DFT results

Within r2SCAN meta-GGA, TiWS2Se2 in P-3m1 (+1% (0001) biaxial strain, out-of-plane dimension fixed) is found to have a density of states within about 0.4 eV of the Fermi level of 0.267 states/eV per atom.

Within r2SCAN-L, Zr3PtNiAgAl3 in P-6 is found to have a density of states within about 0.4 eV of the Fermi level of 0.590 states/eV per atom.